{"compound": "monoclinic Sm2RhGe2", "space_group": "C2/m", "method": "PBEsol+DMFT at 600 K with a fixed double counting, paramagnetic", "remark": "4f levels left out; 4f moments left out", "paramagnetic DMFT band gap [eV]": 0.0, "DMFT quasiparticle mass enhancement m*/mb": 1.03, "γ_DMFT per f.u. [mJ/(mol K²)]": 5.9, "instantaneous local moment (DFT+DMFT) [Bohr magnetons]": 1.206, "DMFT persistent local moment [Bohr magnetons]": 0.04}
{"compound": "orthorhombic ScTi3N4", "space_group": "Cmmm", "method": "PBEsol+DMFT at 600 K with a fixed double counting, paramagnetic", "paramagnetic DMFT band gap [eV]": 0.0, "DMFT quasiparticle mass enhancement m*/mb": 1.19, "γ_DMFT per f.u. [mJ/(mol K²)]": 9.0, "largest instantaneous local magnetic moment along one axis from DMFT [Bohr magnetons]": 1.44, "largest long-lived local moment along one axis in paramagnetic DMFT [Bohr magnetons]": 0.11}